Calculated properties

ωB97M-V/SMD//B3LYP-D4 gives the transition state in the aqueous cleavage of the Zr-O bond of ZrF3-OSi(OH)3 (a cluster model of a silicate of Zr) by water (3 further explicit waters, in pure water, hydrolysis; at this point: Zr-O breaks) a WBI of the Zr–O bond to the leaving group of 0.11, an IAO-derived charge of the zirconium center of 1.88 e and a leaving-oxygen IAO charge of -0.89 e.

PBEsol gives the band of the Si-O stretch of OH bonded to Ru and Si (mixed with the bend of CH bonded to two C and Ru; one mode per cell) at the reacting site before the step O-Ru(C5H5)* + H2O + H2O → O-Ru(OH)* + CpH + H2O (earlier: RuCp2 binds at O-H and loses Cp as CpH) on (101)-oriented alpha-cristobalite SiO$_2$ with 4.9 Q3 Si-OH surface sites per nm² (1.6 nm² cell) (remark: such values missed their lab check in r2SCAN+rVV10) a harmonic wavenumber of 838 cm^-1.

HISS predicts that nitrogen interstitial close to the SiO$_2$/Si$_3$N$_4$ interface (1.2 Å into the amorphous SiO2 from interface 1, bonded to 1 N at charge +3, bonded to 3 Si at charge -3) (remark: one site in one model; one charge is only metastable; its rebonding leaves an atom further out short of a bond; not converged with the cell's size; the same calculation in HSE06 missed its lab check) has an ε(+3/+2) − E$_{VBM}$, a-Si$_3$N$_4$ of -0.65 eV.

r2SCAN+rVV10 predicts that polar orthorhombic Hf$_{0.5}$Zr$_{0.5}$O$_2$ (Pca2₁) with N on 3.12% of anion sites, charge-compensated by vacancies on 1.56% of O sites ((111) film at -2% biaxial strain, one quasi-random Hf16Zr16O61N2 cell, lowest unconstrained path found for polarization reversal in 32 formula units) has a volume per cation at the transition state of 33.13 Å^3 and a calculated bandgap energy (at the transition state) of 3.78 eV.

r2SCAN+rVV10 gives monoclinic (P21/c) Hf0.75Zr0.25O2 with Ca on 3.12% of the cation sites and compensating vacancies on 1.56% of the O sites (stress-free, one quasi-random Hf23Zr8CaO63 cell) an average Z*$_{Born}$(Ca) of 2.53 e, an average Z*$_{Born}$(Hf) of 5.13 e, an average Z*$_{Born}$(Zr) of 5.19 e and an average Z*$_{Born}$(O) of -2.57 e.

PBEsol gives the band of the bend of OH bonded to two Hf (mixed with the Hf-O stretch of OH bonded to Hf; the 5th highest in wavenumber of 7 such; one mode per cell) at the reacting site before the step O-H* + O-Hf(OH)3* → (O)2Hf(OH)2* + H2O (earlier: HfCl4 binds at O-H and loses Cl as HCl, then H2O replaces the grafted group's Cl with OH, releasing HCl (three times)) on hydroxyl-terminated monoclinic HfO$_2$($\bar{1}$11) with 2.3 terminal and 2.3 bridged OH per nm² (1.3 nm² cell) (remark: not checked against measurements) an out-of-plane IR intensity per cell of 160 km/mol.

LDA predicts that Be-Sn codoped zincblende AlN with 25% and 25% of the cations replaced, respectively (stress-free, one quasi-random Al24Be12Sn12N48 cell) (remark: not checked against measurements) has a ΔE vs. wurtzite (B4) of 25.3 meV per formula unit.

HSE06 on r2SCAN geometries gives an In atom (bonded to 6 O at 2.06 to 2.33 Å) in amorphous InZnO_x (In/Zn = 5/1) (defect-free, quenched sample 6) (remark: such values missed their lab check, which had only other elements; a learned potential made the glass) a ¹¹⁵In quadrupole coupling C_Q (eQV_zz/h) of 291 MHz.

r2SCAN-D4/SMD//B3LYP-D4 gives the aqueous cleavage of the Si-O bond of SiF-O at a corner of the cube Si8O12, whose other corners bear H (a cluster model of SiO2) by HF2⁻ (3 further explicit waters, etchant at 1 mol/L, an alternative to the lowest path found, associative path) (remark: this method missed its lab check) a ΔG‡ at 25 °C (maximum rise in G from the reactants or any prior minimum) of 48.5 kJ mol⁻¹.

r2SCAN+rVV10 predicts that the band of the Si-O stretch of OH bonded to Si (3 modes per cell) at the reacting site after the step O-H* + Hf(NMe2)4 → O-Hf(NMe2)3* + HNMe2 on β-Si$_3$N$_4$(0001) surface terminated with 6.0 OH and 6.0 NH per nm² (1.5 nm² cell) (remark: such values missed their lab check in r2SCAN+rVV10; the product may have lower forms) has a min. harmonic freq. in the band of 905 cm^-1, a harmonic vibrational frequency of the band's highest mode of 918 cm^-1, a harmonic infrared absorption frequency for surface-normal polarisation of 917 cm^-1 and a ν̃_harm for in-plane polarised light of 910 cm^-1.

optB86b-vdW on r2SCAN geometries gives beryllium replacing nickel in NiSi$_2$ (space group Fm$\bar{3}$m, no. 225) (remark: not checked against measurements) a solution energy of Be relative to bulk Be and bulk Ni of 1.99 eV.

DD-RSH-CAM gives calcium replacing germanium in alpha-quartz GeO$_2$ (space group P3$_1$21, no. 152) (remark: this charge state isn't settled) a nearest-neighbor Ca-O distance (charge state -2) of 2.14 Å and a displacement of Ca from the lattice site in charge state -2 of 0.27 Å.

harmonic transition-state theory on optB88-vdW//rev-vdW-DF2 predicts that the reaction Mo(N(CH3)2)4* + O* → Mo(CH3NCH2)(N(CH3)2)3* + OH* on Mo(321) precovered with 10.8 O per nm² (1.67 nm² cell) (remark: the same calculation in rev-vdW-DF2 missed its lab check on clean surfaces' barriers; the layer rearranges into a higher form than its reference, and a lower one may exist; may be too fast, as any rise to the separated fragments isn't counted) has a log10 k$_{fwd}$ (s⁻¹ per site, unit coverages) at 200 °C of 0.1, a log10 k$_{fwd}$ (s⁻¹ per site, unit coverages) at 300 °C of 2.4 and a log10 k$_{fwd}$ (s⁻¹ per site, unit coverages) at 400 °C of 4.0.

PBEsol on r2SCAN geometries predicts that Nb substituting for Ti at the unstable stacking fault for 1/3[$\bar{1}$2$\bar{1}$0] slip on (10$\bar{1}$0) in Ti (space group P6$_3$/mmc, no. 194) (remark: not checked against measurements) has a segregation energy at the site closest to the fault plane (negative = bound) of -0.223 eV.

harmonic transition-state theory on rev-vdW-DF2 predicts that the reaction ZnF* → Zn* + F* on Pt(111) (remark: this method missed its lab check on barriers) has a log10(k$_1$/s⁻¹), forward step, T = 200 °C of -1.4, a log10(k$_1$/s⁻¹), forward step, T = 300 °C of 0.9, a log10(k$_1$/s⁻¹), forward step, T = 400 °C of 2.5 and a log10 k$_b$ (s⁻¹ per site, unit coverages) at 300 °C of 11.6.

HSE06 predicts that the silicon-zinc pair (Si$_{\mathrm{As}}$–Zn$_{\mathrm{Ga}}$) in AsGa (charge -1, spin 1/2, about C3v symmetry, nucleus: Ga with 4 As at 2.45 to 2.46 Å, 6.18 Å from the atom with the most spin, mean of 3 alike) (remark: the isotropic part lacks core polarization) has a Fermi contact term for ⁶⁹Ga of 27.9 MHz and a dipolar hyperfine coupling T(⁶⁹Ga) (A∥ = A$_{iso}$ + 2T) of 5.18 MHz.